DFT results

Formula  Symmetry  Method  Compression modulus [GPa]
NbWTiC3  P3m1  HSE06  225
Sr4AlGa3O10  Fmm2  PBEsol  121
AuAlS2  P42/m  rev-vdW-DF2  16
W₂Al intermetallic  I4/mcm  PET-OMat-S (machine-learned potential)  219
Hf₂InGa intermetallic  P4/mmm  PBEsol  114
yttrium zirconium nitride (YZr₂N₃)  P3̄m1  PET-OMat-S (machine-learned potential)  204
CrCu₂Pd intermetallic  P4/mmm  HSE06  122
Eu₂Ag₆AlGa₃ intermetallic  P6̄m2  r2SCAN  73
lanthanum aluminum bromide (LaAlBr₆)  Fm3̄m  AM05  32
calcium palladium silicide (CaPdSi)  P4/nmm  HSE06  66
Ge2SnS2Se  P3m1  PBEsol  49
LiVCoAl  F-43m  PET-OMat-S (machine-learned potential)  132